According to a collision-limit estimate on CCSD(T)//PBE0-D3(BJ), the gas-phase reaction GeH3(NHMe) → GeH3 + NHMe (remark: not checked against measurements) has an upper-limit estimate of log10(k_∞ / s⁻¹) at T = 200 °C of -17.4, an upper-limit estimate of log10(k_∞ / s⁻¹) at T = 300 °C of -11.2 and an upper-limit estimate of log10(k_∞ / s⁻¹) at T = 400 °C of -6.9.
At the a collision-limit estimate on PBE0-D3(BJ) level, the gas-phase reaction [Sn(OH)4]2 → 2 Sn(OH)4 (remark: not checked against measurements) shows an upper-limit estimate of log10(k_∞ / s⁻¹) at T = 200 °C of 7.5, an upper-limit estimate of log10(k_∞ / s⁻¹) at T = 300 °C of 9.8 and an upper-limit estimate of log10(k_∞ / s⁻¹) at T = 400 °C of 11.4.
At the a collision-limit estimate on ωB97M-V//PBE0-D3(BJ) level, the gas-phase reaction GeH3(OEt) → GeH3 + OEt (remark: not checked against measurements) shows an upper-limit estimate of log10(k_∞ / s⁻¹) at T = 200 °C of -20.1, an upper-limit estimate of log10(k_∞ / s⁻¹) at T = 300 °C of -13.3 and an upper-limit estimate of log10(k_∞ / s⁻¹) at T = 400 °C of -8.5.
At the a collision-limit estimate on PBE0-D3(BJ) level, the gas-phase reaction [LaF3]2 → 2 LaF3 (remark: not checked against measurements) shows an upper-limit estimate of log10(k_∞ / s⁻¹) at T = 200 °C of -3.9, an upper-limit estimate of log10(k_∞ / s⁻¹) at T = 300 °C of 0.1 and an upper-limit estimate of log10(k_∞ / s⁻¹) at T = 400 °C of 2.8.
At the a collision-limit estimate on PBE0-D3(BJ) level, the gas-phase reaction SiCl3(OMe) → SiCl3 + OMe (remark: not checked against measurements) shows an upper-limit estimate of log10(k_∞ / s⁻¹) at T = 200 °C of -31.5, an upper-limit estimate of log10(k_∞ / s⁻¹) at T = 300 °C of -22.7 and an upper-limit estimate of log10(k_∞ / s⁻¹) at T = 400 °C of -16.5.
According to a collision-limit estimate on r2SCAN-D4//PBE0-D3(BJ), the gas-phase reaction HfCl3(NH2) → HfCl2(NH2) + Cl (remark: not checked against measurements) has an upper-limit estimate of log10(k_∞ / s⁻¹) at T = 200 °C of -39.6, an upper-limit estimate of log10(k_∞ / s⁻¹) at T = 300 °C of -29.8 and an upper-limit estimate of log10(k_∞ / s⁻¹) at T = 400 °C of -23.0.
According to a collision-limit estimate on PBE0-D3(BJ), the gas-phase reaction BiI2 → BiI + I (remark: not checked against measurements; spin-orbit coupling is treated only roughly) has an upper-limit estimate of log10(k_∞ / s⁻¹) at T = 200 °C of -3.1, an upper-limit estimate of log10(k_∞ / s⁻¹) at T = 300 °C of 0.1 and an upper-limit estimate of log10(k_∞ / s⁻¹) at T = 400 °C of 2.3.
At the a collision-limit estimate on r2SCAN-D4//PBE0-D3(BJ) level, the gas-phase reaction Ga(allyl)3 → Ga(allyl)2 + allyl (remark: not checked against measurements) shows an upper-limit estimate of log10(k_∞ / s⁻¹) at T = 200 °C of -3.6, an upper-limit estimate of log10(k_∞ / s⁻¹) at T = 300 °C of 0.4 and an upper-limit estimate of log10(k_∞ / s⁻¹) at T = 400 °C of 3.2.